DFT results

compound  space group  functional  result
AcCuPuO6  C2  r²SCAN  b-axis electron effective mass 8.8 m_0; conduction-band effective mass along a 16 m_0
As1 Au2 Rb1  Cmcm  r²SCAN+rVV10  conduction-band effective mass along a 0.092 m_0; c-axis electron effective mass 0.38 m_0; b-axis electron effective mass 1.2 m_0
TlYHgS3  Cmcm  r²SCAN+rVV10  c-axis electron effective mass 0.22 m_0; conduction-band effective mass along a 1.4 m_0; b-axis electron effective mass 2.4 m_0
C$_{5}$H$_{7}$AgO$_{2}$  P2$_{1}$/c  r²SCAN+rVV10  electron effective mass m$_{e}$* at 4° from c 1.4 m_0; effective mass of electrons at an angle of 4° to the normal of the (100) plane 12 m_0; b-axis electron effective mass 45 m_0
C$_{13}$H$_{10}$ClNO$_{3}$S  P-1  r²SCAN+rVV10  m$_{e}$* (10° from [1−1−1]) 2.7 m_0; m$_{e}$* (6° from [1−11]) 17 m_0; m$_{e}$* (25° from [110]) 42 m_0
Ba1 Co1 O6 Pu1  P-31c  r²SCAN+U  in-plane (ab) electron effective mass 7.3 m_0; c-axis electron effective mass 34 m_0
Co1 Rh1 Se4 Ti1  Cm  r²SCAN  electron effective mass at 9° from c* 0.35 m_0; b-axis electron effective mass 0.46 m_0; effective mass of electrons at an angle of 9° to the crystallographic a axis 1.9 m_0
Na5 O5 Sb1  C2/c  r²SCAN  effective mass of electrons at an angle of 6° to the crystallographic a axis 0.42 m_0; electron effective mass at 6° from c* 0.43 m_0; b-axis electron effective mass 0.47 m_0
Dy1 Li4 S8 Tm3  R-3m  r²SCAN  in-plane (ab) electron effective mass 0.47 m_0; c-axis electron effective mass 0.60 m_0
C$_{19}$H$_{13}$N$_{3}$  P-1  r²SCAN+rVV10  m$_{e}$* (2° from [1−10]) 9.7 m_0; m$_{e}$* (14° from [110]) 38 m_0
Ba2 K1 Nb3 O10  P4/mmm  r²SCAN  in-plane (ab) electron effective mass 0.30 m_0
CuPt-ordered GaAlAs2  R3m  r²SCAN  in-plane (ab) electron effective mass 0.085 m_0; c-axis electron effective mass 0.15 m_0